DFT results

At the rev-vdW-DF2 level, the reaction Ti(CH3CH(CH3)O)3(CH3C(CH3)O)* → Ti(CH3CH(CH3)O)3* + CH3C(CH3)O* on N/Ti-terminated TiN(100) shows a stretched Ti-O bond length in the TS geometry (bond breaking) of 3.95 Å, a ν‡ (magnitude of the imaginary frequency, fixed slab) of 30 cm-1, a net Bader charge on the adsorbate in the activated complex of -0.51 e and a zero-point energy correction to the forward activation energy of -0.07 eV.
According to rev-vdW-DF2, the reaction Ti(CH3CH(CH3)O)* → Ti* + CH3CH(CH3)O* on Si-terminated C49-TiSi2(021) (axes a < c < b) (remark: the saddle has no imaginary mode on a rigid slab) has a stretched Ti-O bond length in the TS geometry (bond breaking) of 2.71 Å, a net Bader charge on the adsorbate in the activated complex of 0.22 e and a zero-point energy correction to the forward activation energy of -0.04 eV.